Computed values

When Ga₂AlP₃ (P3m1, no. 156) is calculated with r2SCAN, the CBM effective mass is 0.37 m_0.
When K₆NbPSe₈ (R3, no. 146) is calculated with r2SCAN (remark: doubtful), the CBM effective mass is 4.22 m_0.